Compound; Symmetry; Case; Theory; Remark; Result
tetragonal Ti₃MnPd₄; P4/mmm; (1 1 0) slab, 8.7 Å thin film; HSE06; -; average DOS within approximately ±0.2 eV of the Fermi level 0.441 states/eV per atom
monoclinic SiO₂; P2₁/c; B(Si) (site 3 of 4), substitution level 1/16; r²SCAN+D3(BJ); doubtful: it includes the strain energy of another functional's geometry; energy of substitution 4.69 eV
monoclinic CsCOF₃; P2₁/c; V(F)⁰ (4-fold site), 24-atom supercell; v2-sregTM; doubtful; calculated widest band gap in the vicinity of the Fermi level 2.828 eV
monoclinic ordered Ba₀.₅Sr₀.₅In₂O₄; Pm; -; GW (G0W0 from HSE06); -; calculated Eg 4.04 eV